With GFN1-xTB (tight binding), we obtain for ReW3S2Se6 (space group Pm) a mean atomic volume of 18 Å3/atom. Calculations on titanium dioxide (space group Fd-3m) (biaxially strained by +2.4% in the (001) plane) with DFT-PBEsol yield an εs of 7. In the lab, unstrained TiO2 (phase not stated) shows a static permittivity of 90 (ceramic, 293 K). With DFT-PBE, we obtain for ordered AgCuCl1.5Br0.5 (space group Pmm2) a unit-cell parameter a of 3.720 angstrom, a b-axis length of 5.618 angstrom, a lattice parameter c of 7.777 angstrom, a density of 5.405 g/cm3 and a mean NN distance of 2.608 angstrom. With DFT-PBEsol, we obtain for BeCdHgSe3 (space group P3m1) (remark: doubtful: the gap is so narrow that the bands may be inverted) a directional harmonic mean hole mass ⟨1/mh*⟩⁻¹ of 0.081 mₑ. Calculations on CdCaO2 (space group P4/mmm) (+3.6% biaxial (001) strain at constant perpendicular cell length) with DFT-PBE (remark: without LO-TO splitting) yield a highest phonon wavenumber at q = 0 (without LO–TO splitting) of 366 cm⁻¹. Calculations on TaNbRu2 (space group P4mm) (at 2 GPa) with DFT (r2SCAN) yield a mean atomic volume of 16 Å3/atom. With DFT (r2SCAN), we obtain for TaZrCSi (space group R3m) a mean atomic volume of 15 Å3/atom. With DFT-PBEsol, we obtain for Ni4PtCo5 (space group P3m1) a magnetic moment of 1.1 μB/atom. Calculations on Sn2Pt2S7Se (space group Cm) (+3% uniaxial strain along [100], other dimensions held) with r2SCAN+rVV10 yield a directional harmonic mean hole mass ⟨1/mh*⟩⁻¹ of 1.168 mₑ. Calculations on ordered HgS0.5Se0.5 (space group P3m1) with DFT-PBE yield a unit-cell parameter a of 4.334 angstrom, a lattice parameter c of 7.098 angstrom, a density of 7.368 g/cm3, a mean NN distance of 2.629 angstrom, a shortest Hg–neighbor distance in the first coordination shell of 2.601 angstrom and a first-shell Hg bond distance (max.) of 2.720 angstrom. With DFT-PBEsol, we obtain for orthorhombic perovskite lanthanum scandate a relative total energy (P2/m phase taken as zero) of -201.8 meV atom⁻¹. With PBE+D3(BJ), we obtain for selenium (space group P3121) (biaxially strained by +2.4% in the (0001) plane) a computed electronic band gap of 0.6 eV. Measurements on unstrained Se (grey (trigonal), P3121) find a band gap of 1.8 eV.